DFT results

Crystal & Symmetry & System & Method & Remark & Result \\
\hline
amorphous In-Ga oxide (In:Ga = 1:1) & - & O atom (bonded to 2 In and 1 Ga; 3.36 Å from the defect) at an O vacancy (charge 0; the missing O was bonded to 3 In and 1 Ga; nearest metals In at 1.6 Å, In at 2.0 Å, Ga at 2.4 Å, In at 2.4 Å and In at 3.7 Å) & LAK on r2SCAN geometries & such values missed their lab check; a learned potential made the glass & electric quadrupole coupling constant C_Q of the O-17 nucleus 4.52 MHz \\
Ge-doped InN (P63mc, 6.25% of In sites substituted, 2.0×10²¹ cm⁻³) & - & without spin-orbit coupling, periodic arrangement of neutral dopant atoms, undoped bulk r2SCAN cell dimensions & r2SCAN & not checked against measurements & doping-induced shift of the lowest sublevel of the split valence band edge -0.578 eV; share of the valence-band-edge spectral weight in the lowest split level 7 %; doping shift ΔE$_{v}$ of the second-lowest-energy component of the split VB edge -0.042 eV; Bloch spectral weight of the second level of the split VBM in order of increasing energy 84 % \\
sixth transition state in the aqueous cleavage of the Si-O bond of SiF3-OAl(OH)3⁻ (a cluster model of a silicate of Al) by water & - & 3 further explicit waters, in pure water, associative path; at this point: Si-O breaks & B3LYP-D4/C-PCM & - & Si(central)–O(leaving) bond length 2.602 angstrom; absolute value of the imaginary frequency 81 1/cm \\
bare m-HfO$_{2}$(001) surface & - & F atom (bonded to S; one of 5 alike) of intact adsorbed SF6, at a coverage of 0.95/nm² & PBEsol ΔSCF on r2SCAN+rVV10 geometries & its lab check passed, but had no case like this; the surface is metastable, as it has a lower form; less sure, as electrons probably drifted into a level that the hole pulls down & BE(F 1s) relative to E$_{vac}$ of the surface prior to adsorption (single-line experimental calibration) 694.41 eV \\
amorphous Ga-Zn-O with Ga:Zn = 5:1 & - & O atom (bonded to 3 Ga; 3.71 Å from the defect) at interstitial H (charge +1; as a hydroxyl; nearest metals Ga at 2.3 Å, Ga at 2.4 Å, Ga at 2.6 Å, Zn at 2.6 Å and Ga at 3.1 Å) & r2SCAN & such values missed their lab check; a learned potential made the glass & electric quadrupole coupling constant C_Q of the O-17 nucleus 5.37 MHz; quadrupole asymmetry parameter η 0.69 \\
Co(iPr-dad)2 adsorbed on Co/Si-terminated CoSi(100) precovered with 14.1 Si per nm² & - & 1.56 nm² cell, iPr-dad: 1,4-diisopropyl-1,4-diazabutadiene & RPBE//rev-vdW-DF2 & the same calculation in rev-vdW-DF2 missed its lab check on clean surfaces; the surface itself rearranges & adsorption energy E$_{ads}$ (negative = bound) 0.39 eV; coverage-induced change in adsorption energy from the clean surface (positive if weaker) -0.37 eV \\
4H-SiC & P6$_{3}$mc & defect pair of a magnesium atom occupying a silicon lattice site and a chlorine atom occupying a carbon lattice site, 4H structure, charge state -1, at the carbon site coordinated by 4 Si at 1.88 to 1.90 Å and the silicon site coordinated by 4 C at 1.88 to 1.89 Å & r2SCAN & such values missed their lab check & initial-state C 1s ΔBE referenced to the defect-free host (1 atom, distance to defect center 2.5 Å, algebraic minimum over 2 nonequivalent sites at that distance) -1.48 eV; initial-state C 1s core-level binding energy shift relative to the pristine crystal, averaged over 2 atoms at 2.5 Å from the defect center (higher value of 2 inequivalent site types at that distance) -1.40 eV; initial-state C 1s ΔBE referenced to the defect-free host (1 atom, distance to defect center 3.8 Å, algebraic minimum over 2 nonequivalent sites at that distance) 0.12 eV; initial-state C 1s core-level binding energy shift relative to the pristine crystal for an atom 3.8 Å from the defect center (higher value of 2 inequivalent site types at that distance) 0.21 eV; initial-state C 1s ΔBE referenced to the defect-free host (1 atom, distance to defect center 4.0 Å, algebraic minimum over 2 nonequivalent sites at that distance) -0.26 eV; initial-state C 1s core-level binding energy shift relative to the pristine crystal for an atom 4.0 Å from the defect center (higher value of 2 inequivalent site types at that distance) 0.15 eV \\
trimethylsilylated α-cristobalite SiO$_{2}$(101) (2.4 OSiMe3/nm², 2.4 OH/nm²) & - & C atom (in C2H2; bonded to H and C, and to Si of the surface) of reacted C2H2 (turned into C3H5 (with CH3 from the slab, on Si)), at a coverage of 0.61/nm² & HSE06 ΔSCF on r2SCAN+rVV10 geometries & not checked against measurements; one of several forms of this termination; other products may be lower & C 1s BE shift (ref. C bound to H and C in C$_{2}$H$_{2}$ gas) -2.99 eV \\
atomic phosphorus adsorbed on the Al–Ru-terminated (110) surface of RuAl & - & most favorable site, 1.3 P atoms nm⁻² & rev-vdW-DF2 & this method missed its lab check on pure metals & phosphorus adsorption energy ΔE$_{ads}$ referenced to PH$_{3}$(g) − 3/2 H$_{2}$(g) (negative values are exothermic) -2.13 eV \\
amorphous In-Ga-Zn oxide (In:Ga:Zn = 4:1:1) & - & O atom (bonded to 2 In and 1 Ga; 2.75 Å from the defect) at an O vacancy holding one H (charge -1; as H on metal; the missing O was bonded to 4 In; nearest metals In at 1.6 Å, In at 2.0 Å, In at 2.3 Å, In at 2.7 Å and In at 3.8 Å) & LAK on r2SCAN geometries & such values missed their lab check; a learned potential made the glass; it may ionize in a larger cell; metals trap two of the electrons, and in HSE06 such forms are almost never as stable as charge +1 & electric quadrupole coupling constant C_Q of the O-17 nucleus 5.27 MHz \\
an N dangling bond (backed by two Si) with added CH3 near the interface of nitrided SiO2 on Si(001) & - & 2.0 Å into the amorphous SiO2 from interface 2 & HISS & one site in one model; the site was built around H, so may be tight; a lower structure may be missing; not checked against measurements & passivation reaction energy (negative if exothermic) exchanging atoms with graphite and H2 molecules (Fermi level at mid-gap of Si) -1.07 eV; passivation energy with CH$_{4}$, releasing 1/2 H$_{2}$ (negative if exothermic, Fermi level at Si midgap) 0.38 eV \\
zinc blende GaAs & F$\bar{4}$3m & defect pair of a tellurium atom occupying an arsenic lattice site and gallium on the arsenic site, charge 0, spin 1/2, about Cs symmetry, nucleus: Te with 4 Ga at 2.67 to 2.77 Å, part of the defect, 3.94 Å from the atom with the most spin & PBEsol on HSE06 geometries & - & net spin within the atom's Voronoi cell 0.044 electrons \\
clean Au(111) & - & surface Au atom (bonded to 9 Au, and to Cl of the adsorbate; level with the adsorbate-free surface's top heavy atom; one of 3 alike) beside the adsorbed product of the step MoO2Cl2 → MoO2Cl* + Cl*, at a coverage of 0.86/nm² & r2SCAN ΔSCF on r2SCAN+rVV10 geometries & its lab check passed, but had no case like this; the real surface's full reconstruction is left out; the product may have lower forms & Au 4f7/2 core-level binding energy (CLBE, Fermi-level reference, aligned to one measured peak) 83.53 eV; binding energy offset of the gold 4f7/2 photoemission peak from the substrate's own peak -0.41 eV; ΔBE_initial(Au 4f7/2) vs. substrate peak -0.40 eV; Au 4f7/2 core-level shift from the substrate line (final-state part only) -0.01 eV \\
Si$_{0.5}$Ge$_{0.5}$(100) with every dimer's Si capped by OH and its Ge by H, the OH groups on alternate sides of the row & - & band of the bend of GeH bonded to three Si (2 modes per cell) at the reacting site after the step O-H* + HfCl4 → O-HfCl3* + HCl, in-plane cell area of 1.2 nm² & PBEsol & not checked against measurements; one random arrangement of the alloy; the product may have lower forms & IR band intensity per simulation cell (electric field along the surface normal) 0.7 km/mol \\
hydroxylated α-Al2O3(0001), with 15.3 bridging OH per nm² & - & C atom (in a molecule with no bond to the surface; bonded to 2 H and 2 C) of intact adsorbed (3-aminopropyl)triethoxysilane, coverage 0.73 per nm² & HSE06 ΔSCF on r2SCAN+rVV10 geometries & not checked against measurements & core-level C 1s binding-energy shift (relative to C bonded to 2 H and 2 C in gaseous APTES) -0.17 eV \\
non-crystalline In–Ga–Zn oxide with [In]:[Ga]:[Zn] = 1:2:1 & - & Ga atom (neighbours O at 1.79, 1.85, 1.85 and 2.00 Å; nearest metal Ga at 2.84 Å; 3.05 Å from the defect) at an O vacancy (charge +2; the missing O was bonded to 1 In and 2 Ga; nearest metals Ga at 2.0 Å, In at 2.4 Å, Ga at 3.0 Å, Ga at 3.1 Å and Ga at 3.2 Å) & LAK on r2SCAN geometries & such values missed their lab check; a learned potential made the glass & ⁷¹Ga quadrupolar coupling constant C_Q 32.5 MHz; quadrupole asymmetry parameter η 0.60 \\